DFT results

Na2HfTe3 in No. 12 was studied in HSE06, where its computed direct band gap equals 1.81 eV. Within r²SCAN, Rb2LiTbCl6 in No. 225 (remark: 4f levels left out) is found to have a computed electronic band gap of 5.56 eV. Within r²SCAN, Cu3NbTe2Se2 in No. 35 is found to have a computed electronic band gap of 1.16 eV. Within Boltzmann equation in PET-MAD, on a structure that the potential relaxed and DFT didn't, CdGa4As4Se in No. 160 (temperature: 300) is found to have a wave-like tunneling fraction of κ_L at room temperature from the Boltzmann transport equation with a machine learning potential of 1.23 %, a four-phonon scattering rate normalized to the total rate for heat-carrying phonons at room temperature (BTE with MLP force constants) of 14.2 %, a κ-weighted median phonon MFP (MLIP, BTE, 300 K) of 60.9 nm, a κ_ph(300 K) along a from Boltzmann transport with a machine-learned force field of 13.94 W/(m·K), a lattice thermal conductivity κ_b at room temperature from BTE calculations with an ML potential of 13.94 W/(m·K) and a c-axis phonon thermal conductivity κ_ph at room temperature (Boltzmann transport equation, MLFF) of 5.77 W/(m·K).